When tetragonal Li2MgGeO4 (space group P4122) is calculated with r²SCAN, the calculated density is 4.16 g/cm^3, the energy above the convex hull of competing phases is 30 meV per atom and the E_coh is 4.84 eV/atom.
When geikielite (MgTiO3) (space group R-3) is calculated with r²SCAN+rVV10, the calculated density is 3.93 g/cm^3, the energy above the convex hull of competing phases is -29 meV per atom and the E_coh is 6.35 eV/atom. As measured, it has a density of 3.896 g/cm³ (geikielite, rhombohedral, X-ray).
We ran r²SCAN on rhombohedral Mg2AlTaO6 (space group R3) and found that its calculated density is 5.83 g/cm^3 and its E_coh is 6.32 eV/atom.
We ran GGA-PBE on rhombohedral Ba3LaBi3 (space group R3c) (no spin) and found that its calculated density is 6.74 g/cm^3 and its E_coh is 3.51 eV/atom.
When orthorhombic PbThI6 (space group Amm2) is calculated with r²SCAN+rVV10, the calculated density is 6.49 g/cm^3, the energy above the convex hull of competing phases is 27 meV per atom and the E_coh is 3.39 eV/atom.
When rhombohedral Zr3Pd4 (space group R-3) is calculated with r²SCAN, the calculated density is 9.19 g/cm^3, the energy above the convex hull of competing phases is 19 meV per atom, the E_coh is 5.50 eV/atom and the electronic DOS g(EF) is 0.55 per eV per atom.
When tetragonal NpAs2 (space group P4/nmm) is calculated with r²SCAN, the calculated density is 9.78 g/cm^3, the energy above the convex hull of competing phases is 8 meV per atom, the E_coh is 4.29 eV/atom and the electronic DOS g(EF) is 0.39 per eV per atom.
We ran r²SCAN on Ba2PdAu (space group Pmmn) and found that its calculated density is 7.44 g/cm^3, its energy above the convex hull of competing phases is -5 meV per atom, its E_coh is 3.59 eV/atom and its electronic DOS g(EF) is 0.58 per eV per atom.